DFT results

With PBE0-D3(BJ)//ωB97X-D3(BJ), we obtain for the dissociation of gaseous Mn(O2CH)2 into Mn(O2CH) and O2CH (remark: not checked against measurements) a bond dissociation energy (BDE) at 0 K of 4.70 eV.
Calculations on In replacing Al in cubic nickel monoaluminide (Pm-3m, No. 221) (chemical potentials bounded by the elemental phases or spontaneous vacancy formation, competing compounds not considered) with RPBE on r²SCAN geometries (remark: not checked against measurements) yield a dissolution energy of In from bulk In (Ni-rich) of 0.35 eV and a dissolution energy of In from bulk In (Al-rich) of 1.39 eV.
Calculations on a Ga atom (bonded to 5 O; 3.88 Å from the defect) at interstitial H (charge -1; as a hydroxyl; nearest metals Ga at 2.5 Å, Ga at 2.6 Å, Ga at 2.6 Å, In at 2.7 Å and Ga at 3.4 Å) in amorphous 1:2:1 indium-gallium-zinc oxide with HSE06 on r²SCAN geometries (remark: such values missed their lab check; a learned potential made the glass; metals trap two of the electrons, and in HSE06 such forms are almost never as stable as charge +1; includes a lasting rearrangement of the glass; the sign means little, as η is near 1) yield a C_Q (e²qQ/h) of ⁷¹Ga of 10.4 MHz.
Calculations on gaseous Nb(NtBu)Cl (name: (tert-butylimido)chloroniobium) with PBE0-D3(BJ)//ωB97X-D3(BJ) (remark: the singlet is spin-contaminated, so the true gap is probably about twice this) yield an Eel(S = 0) − Eel(S = 1) of 0.28 eV.
With r²SCAN+rVV10//rev-vdW-DF2, we obtain for SiCH3 on Ir(111) (remark: the same calculation in rev-vdW-DF2 missed its lab check) a formation energy taking CH4(g), SiH4(g) and H2(g) as reference states of -2.36 eV.
Calculations on single Co atom on freestanding 1H-WSe2 monolayer with one Se vacancy in the top Se layer (adsorbed from below) with r²SCAN+rVV10 (remark: this method missed its lab check) yield a vertical displacement from the sheet midplane, upward positive of -2.65 Å.
Calculations on rutile TiO2 with 5 Ti replaced by Sn in a supercell of 8 formula units (single quasi-random supercell, zero stress) with LDA (remark: not checked against measurements) yield an E_form from 0.375 rutile-type TiO2 + 0.625 rutile-type SnO2 of 88.2 meV per formula unit.
With RPBE//rev-vdW-DF2, we obtain for CH3C(C)C(CH2)CH3 on Ru(0001) (remark: the same calculation in rev-vdW-DF2 missed its lab check) an energy of formation from CH4(g) and H2(g) of 6.05 eV.
Calculations on the gas-phase dissociative electron attachment e⁻ + BMe2(NH2) → BMe(NH2) + CH3⁻ with CCSD(T)//ωB97X-D3(BJ) (remark: not checked against measurements) yield an Eth (thermochemical, 0 K) of 4.36 eV.
Calculations on Nb single atom on pristine 1T-phase HfS2 monolayer, free-standing (adatom at its adsorption site, supercell with 48 sheet atoms) with HSE06+rVV10 on r²SCAN+rVV10 geometries yield an energy of the highest occupied state referenced to the atom-side vacuum level of -5.49 eV and a lowest unoccupied eigenvalue aligned to the electrostatic vacuum potential on the atom's side of -4.72 eV.
Calculations on the reaction C5H9O2* + H2 → tBuCOOH + H* at a full inhibitor layer of pivalic acid (bound by tBuCOOH + NH2* → C5H9O2* + NH3; 3.4 per nm²) on a-Si3N4 with an areal density of 4.3 per nm² for NH2 and 4.3 per nm² for NH (1.16 nm² supercell, gas pressure 10 Pa) with transition-state theory on ωB97M-V//r²SCAN+rVV10 (remark: r2SCAN+rVV10 missed its lab check on layers' densities and losses; its edge-sharing tetrahedra may be unusually reactive; one patch of a glass that a learned potential made; the slab has a lower form) yield an Ea,des of the gaseous product at 250 °C (Arrhenius) of 0.94 eV and a decadic logarithm of the rate constant for release of the gaseous product from the surface in s⁻¹ at 250 °C of 8.2.
Calculations on the aqueous [VO(C2H5NO2)(OH)2(H2O)2]⁺ ion (distorted octahedral, singlet, ligand bound by 1 carboxyl O, protonated at amine N; ligand, in any protonation state: glycinate) with ωB97M-V/SMD//B3LYP-D4 with no outer waters yield an ε_HOMO of -10.658 eV, an orbital energy of the possibly diffuse LUMO of -0.745 eV, a ΔG_solv (implicit solvent) of -437.5 kJ mol⁻¹ and a dipole moment relative to the centre of mass of 21.46 D.
Calculations on an O atom (bonded to 3 In and 1 Ga; 2.88 Å from the defect) at an O vacancy holding one H (charge +1; as H on metal; the missing O was bonded to 3 In; nearest metals In at 2.0 Å, In at 2.1 Å, In at 2.5 Å, Ga at 3.2 Å and In at 3.5 Å) in amorphous In-Ga-O with In:Ga = 1:1 with r²SCAN (remark: such values missed their lab check; a learned potential made the glass) yield a C_Q(¹⁷O) of 2.11 MHz and a quadrupolar asymmetry of 0.66.
Calculations on a periodically ordered alloy containing 1 Sn_C per 16 C lattice sites in carbon (Fd-3m, No. 227) (charge-neutral C15Sn cell with F-43m symmetry, under [111] uniaxial tensile stress, remaining stresses zero) with r²SCAN yield a shortest C–C bond length at peak stress among bonds present in the unstrained crystal of 1.53 Å, a maximum C-C distance at maximum stress among pairs that are neighbors at zero strain of 1.93 Å, a shortest C–Sn bond length at peak stress among bonds present in the unstrained crystal of 1.89 Å and a longest C-Sn distance at maximum stress among pairs that are neighbours in the undeformed lattice of 1.90 Å.
With BEEF-vdW on rev-vdW-DF2 geometries, we obtain for an ordered monolayer of the alkyne C8H6 (Si-H* + R-C≡CH → Si-CH=CHR*, R = phenyl) on Si(111) with a full monolayer of atomic H in atop positions (3.91 molecules/nm², 2 per cell) (remark: this kind of calculation missed its lab check; such changes were mostly too negative) a change in work function after coating, taken as the vacuum-level step with band bending neglected of -0.92 eV.
With r²SCAN+rVV10, we obtain for lone Ga atom on a substrate-free pristine GaSe single layer (remark: this method missed its lab check; may not be converged) a binding energy at the global-minimum site with respect to the free atom, positive if bound of 0.78 eV, a penetration transition-state energy vs. free atom of 0.69 eV, a most favourable site energy per Ga atom relative to bulk Ga of 2.25 eV and an E_f of the penetration transition state (μ_Ga = bulk Ga) of 3.72 eV.
With HISS, we obtain for two H at a single O vacancy site in amorphous In Ga Zn oxide with In, Ga and Zn in the atomic ratio 1:3:6 (sample size 8 (sites that can act as electron traps), Fermi level at EC) (remark: a learned potential made the glass; not checked against measurements) a percentage of sites favoring the 0 charge state energetically of 88 % and a percentage of sites favoring the +2 charge state energetically of 12 %.
Calculations on gaseous AlMe2(O2CH) (name: (formato)dimethylaluminium) with ωB97M-V//ωB97X-D3(BJ) yield a C 2p character of the vertically ionized orbital of 78 %, an Al 3p character of the vertically ionized orbital of 9 %, a H 1s character of the vertically ionized orbital of 6 %, a C 2s character of the vertically ionized orbital of 4 % and a r_rms of the orbital vacated on vertical ionisation of 1.9 Å.
With r²SCAN+rVV10//rev-vdW-DF2, we obtain for the surface step SiI* + H* → HI* + Si* over Co/Si-terminated CoSi(100) (remark: not checked against measurements; the slab's lower magnetic state isn't used) a reaction energy with each species adsorbed separately of 1.25 eV.
With HSE06 (partly with r²SCAN force constants) + T-matrix and Boltzmann transport, we obtain for a F interstitial in zinc blende indium monoarsenide (defect charge -1, concentration 1e20 cm⁻³, carrier-phonon scattering not included) (remark: the same calculation in r2SCAN missed its lab check on dopants that give free carriers; the defect's scattering is probably a little low) a lattice thermal conductivity κL at 300 K for a boundary mean free path of 20 nm of 2.85 W/m-K, a lattice thermal conductivity κL at 300 K for a boundary mean free path of 100 nm of 5.82 W/m-K and a lattice thermal conductivity κL at 300 K for a boundary mean free path of 1000 nm of 11.5 W/m-K.
Calculations on thermal ALD of Ni2Si on Ni-terminated δ-Ni2Si(100) (axes b < a < c) from Ni(dmap)2, then SiHCl3, then H2 (doses: 10 Pa for 2 s then 100 Pa for 10 s then 100 Pa for 10 s, with 5 s purges, dmap: 1-dimethylamino-2-propoxide) with a mean-field microkinetic model on optB88-vdW//rev-vdW-DF2 (worse than guessing on published processes) (remark: this model missed its lab check; growth from the precursor alone may be false; the model has no sink for the precursor's carbon, so any that stays limits growth; some by-products' volatility is assumed; no growth of Ni2Si, with solid C favoured; that may be false, as this functional puts deposition too far uphill; not yet steady; a gap in growth may be false, as a full layer can jam in the model) yield a net Ni deposition per ALD cycle at 100 °C of 0.084 atoms/nm² and a net Si deposition per ALD cycle at 100 °C of 0.032 atoms/nm².
Calculations on 2H-MoSe2 (P63/mmc) with N on 6.25% of the Se sites (2.0×10²¹ cm⁻³) (bulk layered crystal, periodic array of neutral dopants, at the undoped r2SCAN+rVV10 lattice, no spin-orbit coupling) with LAK on r²SCAN+rVV10 geometries (remark: not checked against measurements; its carriers are neither clearly free nor bound; the valence band edge is ill-defined) yield a doping shift ΔEv of the lowest-energy component of the split VB edge of -0.365 eV, a spectral weight in the lowest-energy level arising from valence band edge splitting of 56 %, an energy shift upon doping of the second-lowest component of the split valence band maximum of 1.065 eV and a spectral weight carried by the second-lowest component of the split valence band maximum of 32 %.
Calculations on O-vacancy defect near the interface of an amorphous HfO2 film on amorphous In3GaZn2O8 (interface 1, depth 0.4 Å into a-HfO2, CN(Hf) = 2, CN(In) = 1, CN(Zn) = 1) with r²SCAN (remark: one site in one model; shallow levels aren't counted; includes a wider rearrangement of the stack; a lower structure may be missing) yield a stable charge state q for any EF in the a-In3GaZn2O8 gap of 2 e.
Calculations on one HF molecule in SiOCN glass (H atomic fraction 11%, model stoichiometry Si40O40N18C10H14) (TS geometry at one supercell's bottleneck, centred 2.55 Å from the nearest atom of the empty host, with a closest H–O contact of 2.33 Å) with r²SCAN+rVV10 (remark: the glass is a bond-switching model; for the intact gas, which may also react with the glass) yield a total Bader charge of the molecule of -0.03 e, a bond length r of the molecule of 0.937 Å, a max. glass-atom displacement of 0.06 Å and a deformation energy of the glass of 0.03 eV.